Formula  Symmetry  Case  Method  Remark  Result
HfN  P6_3/mmc, hexagonal  under uniaxial strain of -1.5% in the [0001] direction  r2SCAN  -  N(E) within ~0.2 eV of EF 0.235 states/eV per atom; strain energy Es 4.481 meV atom⁻¹; uniaxial stress (tension positive) -8.502 GPa
In2Ni5Co  I4/mmm, tetragonal  -  HSE06  doubtful: it relaxed to a cell whose proportions differ from the given one's by over 8%  N(E) within ~0.2 eV of EF 0.307 states/eV per atom; spin polarization near the Fermi level -11.09 %; maximum atom-resolved spin moment 2.065 μ_B
Ir2PtGe4  R-3m, rhombohedral  -  LDA  doubtful: it includes the strain energy of another functional's geometry  heat of formation -0.32 eV/atom
GaInCu2S4  I-42m, tetragonal  -  PBEsol  -  computed bandgap 0.22 eV